{"compound": "Hf3NiPt2GaAl2", "space_group": "Amm2", "method": "r²SCAN", "EFG tensor eigenvalue Vzz for Ni [×10²¹ V/m²]": 2.48, "EFG asymmetry parameter η at the Ni site": 0.56, "abs(CQ) for Ni [MHz]": 9.73, "highest NQR transition frequency for Ni [MHz]": 5.11, "EFG tensor eigenvalue Vzz for Ga [×10²¹ V/m²]": -2.23, "EFG asymmetry parameter η at the Ga site": 0.39}
{"compound": "FeRuO4", "space_group": "I41md", "method": "r2SCAN+U", "EFG tensor eigenvalue Vzz for Fe [×10²¹ V/m²]": -3.06, "EFG asymmetry parameter η at the Fe site": 0.69, "EFG tensor eigenvalue Vzz for Ru [×10²¹ V/m²]": -2.97, "EFG asymmetry parameter η at the Ru site": 0.14, "abs(CQ) for Ru [MHz]": 33.0, "highest NQR transition frequency for Ru [MHz]": 9.88}
{"compound": "MgHf2ZrN", "space_group": "P4/mmm", "method": "r²SCAN", "EFG tensor eigenvalue Vzz for N [×10²¹ V/m²]": 0.87, "EFG asymmetry parameter η at the N site": 0.00, "abs(CQ) for N [MHz]": 0.432, "highest NQR transition frequency for N [MHz]": 0.324}
{"compound": "Sr2PtGa3Al4", "space_group": "P-4m2", "method": "r²SCAN", "EFG tensor eigenvalue Vzz for Sr [×10²¹ V/m²]": -1.92, "EFG asymmetry parameter η at the Sr site": 0.03, "abs(CQ) for Sr [MHz]": 14.2, "highest NQR transition frequency for Sr [MHz]": 2.37}
{"compound": "Sr6N2Po3", "space_group": "I4/mmm", "method": "r2SCAN+rVV10", "EFG tensor eigenvalue Vzz for N [×10²¹ V/m²]": -0.22, "EFG asymmetry parameter η at the N site": 0.00, "abs(CQ) for N [MHz]": 0.110, "highest NQR transition frequency for N [MHz]": 0.082}
{"compound": "CaAgGe2O6", "space_group": "C2/c", "method": "r²SCAN", "EFG tensor eigenvalue Vzz for Ag [×10²¹ V/m²]": -4.01, "EFG asymmetry parameter η at the Ag site": 0.79, "EFG tensor eigenvalue Vzz for Ca [×10²¹ V/m²]": 0.94, "EFG asymmetry parameter η at the Ca site": 0.90, "abs(CQ) for Ca [MHz]": 0.928, "highest NQR transition frequency for Ca [MHz]": 0.181}
{"compound": "Ba7SbSe5", "space_group": "Cmcm", "method": "r2SCAN+rVV10", "EFG tensor eigenvalue Vzz for Sb [×10²¹ V/m²]": -12.8, "EFG asymmetry parameter η at the Sb site": 0.62, "abs(CQ) for Sb [MHz]": 167, "highest NQR transition frequency for Sb [MHz]": 47.2}
{"compound": "SnAs3", "space_group": "Pmm2", "method": "r²SCAN", "EFG tensor eigenvalue Vzz for Sn [×10²¹ V/m²]": 6.45, "EFG asymmetry parameter η at the Sn site": 0.05}
{"compound": "YAg7F12", "space_group": "P-1", "method": "r²SCAN", "EFG tensor eigenvalue Vzz for Y [×10²¹ V/m²]": 7.06, "EFG asymmetry parameter η at the Y site": 0.39}
{"compound": "Sr2Ca2Ag15", "space_group": "R-3m", "method": "r²SCAN", "EFG tensor eigenvalue Vzz for Sr [×10²¹ V/m²]": 2.57, "EFG asymmetry parameter η at the Sr site": 0.00, "abs(CQ) for Sr [MHz]": 19.0, "highest NQR transition frequency for Sr [MHz]": 3.16, "EFG tensor eigenvalue Vzz for Ca [×10²¹ V/m²]": 3.93, "EFG asymmetry parameter η at the Ca site": 0.00}
{"compound": "Sr3Zn3Ga2", "space_group": "Cmcm", "method": "r²SCAN", "EFG tensor eigenvalue Vzz for Ga [×10²¹ V/m²]": 3.83, "EFG asymmetry parameter η at the Ga site": 0.83, "abs(CQ) for Ga [MHz]": 15.8, "highest NQR transition frequency for Ga [MHz]": 8.78}
{"compound": "Er2Ti2O5S2", "space_group": "I4/mmm", "method": "r²SCAN", "EFG tensor eigenvalue Vzz for Ti [×10²¹ V/m²]": 2.89, "EFG asymmetry parameter η at the Ti site": 0.00, "abs(CQ) for Ti [MHz]": 17.3, "highest NQR transition frequency for Ti [MHz]": 3.70, "EFG tensor eigenvalue Vzz for S [×10²¹ V/m²]": 0.63, "EFG asymmetry parameter η at the S site": 0.00}